Calculated properties

compound	system	method	remark	result
reaction TiCpCl3* → Ti(cyclo[CCHCHCHCH])Cl3* + H* on Al-terminated Al3Ti(110) precovered with 8.6 Cl per nm²	cell cross-section 1.4 nm^2	harmonic transition-state theory on optB88-vdW//rev-vdW-DF2	the same calculation in rev-vdW-DF2 missed its lab check on clean surfaces' barriers; the surface itself rearranges; an adsorbed state may be short-lived; the layer rearranges into a higher form than its reference, and a lower one may exist; may include a further rebuilding of the surface; the layer is metastable; may be too fast, as any rise to the separated fragments isn't counted	log10 of the forward rate constant in s⁻¹ at 200 °C -9.2; log10 of the forward rate constant in s⁻¹ at 300 °C -5.5; log10 of the forward rate constant in s⁻¹ at 400 °C -2.8
the reaction CH2NC* → CH2* + CN* on Si/Ti-terminated C54-TiSi2(131) (axes a < b < c)	-	harmonic transition-state theory on rev-vdW-DF2	this method missed its lab check on barriers	log10 of the forward rate constant in s⁻¹ at 200 °C 2.7; log10 of the forward rate constant in s⁻¹ at 300 °C 4.4; log10 of the forward rate constant in s⁻¹ at 400 °C 5.7; log10 k_b (s⁻¹ per site, unit coverages) at 300 °C -3.0